DFT results

reaction Rh(EtCp)(chd)* + O* → Rh(cyclo[CH2CHCHCHCHCH])(EtCp)* + OH* on Rh(111) precovered with 7.6 O per nm², 1.57 nm² cell, chd: 1,3-cyclohexadiene; harmonic transition-state theory on optB88-vdW//rev-vdW-DF2 (remark: the same calculation in rev-vdW-DF2 missed its lab check on clean surfaces' barriers; the layer rearranges into a lower form than its reference; includes a transfer of charge that depends on the cell, and is probably overstated; the layer has a lower arrangement that the search missed; the search may have missed a lower arrangement of the layer; may be too fast, as any rise to the separated fragments isn't counted); log10 of the site-normalized forward rate constant in s⁻¹ at unit coverages, 200 °C 6.7; log10 of the site-normalized forward rate constant in s⁻¹ at unit coverages, 300 °C 7.7; log10 of the site-normalized forward rate constant in s⁻¹ at unit coverages, 400 °C 8.5
SiH3N(CH3)2* → SiH2N(CH3)2* + H* on I-precovered, Si-terminated Mo3Si(110) (5.9 I/nm²), supercell area of 1.35 nm²; harmonic transition-state theory on rev-vdW-DF2 (remark: this method missed its lab check on clean surfaces' barriers; the layer rearranges into a higher form than its reference, and a lower one may exist; getting through the layer probably has a higher barrier; may be too fast, as any rise to the separated fragments isn't counted); log10(kf/s⁻¹) at 200 °C -0.7; log10(kf/s⁻¹) at 300 °C 1.0; log10(kf/s⁻¹) at 400 °C 2.1; log10 of the probability of reaction per impinging gas molecule at 300 °C, provided the layer does not block it -12.2
reaction Al(CH3)* → Al* + CH3* on Al-terminated Al3Ta(110) precovered with 9.3 C per nm², supercell area of 1.4 nm²; harmonic transition-state theory on rev-vdW-DF2 (remark: this method missed its lab check on clean surfaces' barriers; the surface itself rearranges; the layer rearranges into a lower form than its reference; the layer has a lower arrangement that the search missed; counts from the reactant's rearranged layer; the top may be too high, as its layer is in a higher form than the reactant's; the search may have missed a lower arrangement of the layer; may include a further rebuilding of the surface); log10(kf/s⁻¹) at 200 °C 12.2; log10(kf/s⁻¹) at 300 °C 12.2; log10(kf/s⁻¹) at 400 °C 12.2
HCOOH* → CHOH* + O* on Ru(0001) precovered with 1.3 dmpd nm⁻², 1.59 nm² cell, dmpd: 2,4-dimethylpentadienyl; harmonic transition-state theory on RPBE//rev-vdW-DF2; log10(kf/s⁻¹) at 200 °C 3.0; log10(kf/s⁻¹) at 300 °C 4.7; log10(kf/s⁻¹) at 400 °C 5.8